rev-vdW-DF2 gives the reaction Ru(CH2CHCHCH2)(PhEt)* → Ru(CH2CHCHCH)(PhEt)* + H* on Ru(0001) precovered with 7.5 NH per nm² (1.59 nm² cell, PhEt: ethylbenzene) (remark: this method missed its lab check on clean surfaces' barriers) an activation barrier from the adsorbed reactant of 0.67 eV, an energy of the transition state relative to the gas-phase reactant of -0.42 eV and an energy of the transition state less that on the clean surface, both relative to the gas of 2.48 eV.
optB88-vdW//rev-vdW-DF2 predicts that the reaction MoCp(CO)2(NO)* → Mo(CO)2(NO)* + (Cp)* on Mo(110) precovered with 11.4 H per nm² (1.75 nm² cell) (remark: the same calculation in rev-vdW-DF2 missed its lab check on clean surfaces' barriers; an adsorbed state may be short-lived; DFT didn't follow the whole path) has an activation barrier from the adsorbed reactant of 4.29 eV.
RPBE//rev-vdW-DF2 predicts that the reaction Ir(acac)3* → Ir(acac)2* + acac* on Ir(111) precovered with 5.0 O per nm² (1.61 nm² cell, acac: acetylacetonate) (remark: DFT didn't follow the whole path; the reactant is unbound in this method, so this means little) has an activation barrier from the adsorbed reactant of 0.91 eV.
rev-vdW-DF2 predicts that the reaction Rh(EtCp)(cod)* → Rh(EtCp)* + cod* on Rh(111) (cod: 1,5-cyclooctadiene) (remark: this method missed its lab check; DFT didn't follow the whole path) has an activation barrier from the adsorbed reactant of 1.54 eV and an energy of the transition state relative to the gas-phase reactant of -0.02 eV.